Simulation summary

## BaLa$_2$In$_3$ (space group P4/mmm)
PBE results
density: 6.27 g/cm^3
cohesion energy: 3.35 eV/atom
electronic density of states at the Fermi level N(E$_F$): 0.83 per eV per atom

## Fe$_4$CoSi$_5$ (space group R$\bar{3}$m)
r2SCAN results
density: 6.86 g/cm^3
decomposition energy (negative if stable): 58 meV per atom
cohesion energy: 4.94 eV/atom
electronic density of states at the Fermi level N(E$_F$): 0.34 per eV per atom